Q: What does HSE06 give for a near-interfacial As vacancy in the Al₂O₃/InAs(001) heterostructure (In-terminated substrate) (8.2 Å into the InAs from interface 2, the lower cation-terminated (001) face of InAs against Al2O3, at a site bonded to 4 In) (remark: one site in one model; one charge is only metastable; this method missed its lab check)?
A: The +1/-1 trap level above the valence band edge of amorphous Al₂O₃ is 2.43 eV, the depth of the (+1/-1) defect level below the conduction band edge of amorphous Al₂O₃ is 3.01 eV, the energy of the 0/-1 transition level relative to the valence-band edge of InAs is 0.53 eV, the energy from the 0/-1 defect transition level up to the InAs CBM is -0.28 eV, the 0/-1 trap level above the valence band edge of amorphous Al₂O₃ is 2.32 eV and the depth of the (0/-1) defect level below the conduction band edge of amorphous Al₂O₃ is 3.11 eV.